| Compound | System | Functional | Remark | net growth per cycle of ruthenium at a deposition temperature of 100 °C [atoms/nm²] |
|---|---|---|---|---|
| Ru growth on Ru(101̄1) by thermal ALD with EBBDRu followed by O₂ | doses: 10 Pa for 2 s then 100 Pa for 10 s, with 5 s purges, PhEt: ethylbenzene | a mean-field microkinetic model on RPBE//rev-vdW-DF2 (worse than guessing on published processes) | this model missed its lab check; the precursor already loosens a ligand as it lands; the model has no sink for the precursor's carbon, so any that stays limits growth; saturation is unsure, as dense layers rebuild the surface; no growth of Ru, with solid C favoured; that may be false, as this functional puts deposition too far uphill | 0.00 |